{"formula": "MoS2", "case": "two-dimensional (2D) nanosheet, uniaxially strained in-plane by -0.8%, normal to a shortest lattice vector", "xc": "PBEsol", "minimum optical phonon frequency ω_min at the Γ point (imaginary modes negative) [1/cm]": 285.8}
{"formula": "Ge2Sb2Te5", "sg": "P-1, no. 2", "case": "P-1-type order, 61% pairs of dissimilar atoms", "xc": "PBE", "atomic volume [A^3/atom]": 32}
{"formula": "CdHfO3", "sg": "Cm, no. 8", "xc": "SevenNet-l3i5 (machine-learned potential)", "formation energy per atom [eV per atom]": -2.4}
{"formula": "Pb2CGe", "sg": "P3m1, no. 156", "xc": "PBEsol", "density of electronic states g(E) within roughly 0.2 eV on either side of the Fermi level [states/eV per atom]": 0.403, "mean carrier speed at the Fermi energy [10⁵ m/s]": 4.227, "GH [GPa]": 17.84, "aggregate Young's modulus Y (VRH) [GPa]": 48.38, "single-crystal elastic constant C11 [GPa]": 78.83, "single-crystal elastic constant C12 [GPa]": 41.82}